First-principles data

Task: estimate the r2SCAN+rVV10//rev-vdW-DF2 result for O/Mo(110) (EtCp precoverage 2.3 nm⁻²) (1.75 nm² cell) (remark: the same calculation in rev-vdW-DF2 missed its lab check on clean surfaces).
Answer: formation energy (against H2O(g) and H2(g)) -2.01 eV

Q: What does G0W0@ωB97X-D3(BJ)//ωB97X-D3(BJ) give for gaseous BiI2 (name: bismuth diiodide) (remark: not checked against measurements)?
A: The binding energy of occupied level 7 (counted from the highest, with levels of like energy grouped) is 11.1 eV, the binding energy of occupied level 8 (counted from the highest, with levels of like energy grouped) is 11.5 eV, the binding energy of occupied level 9 (counted from the highest, with levels of like energy grouped) is 17.6 eV, the binding energy of occupied level 10 (counted from the highest, with levels of like energy grouped) is 18.3 eV, the binding energy of occupied level 11 (counted from the highest, with levels of like energy grouped) is 20.9 eV and the binding energy of occupied level 12 (counted from the highest, with levels of like energy grouped) is 21.9 eV.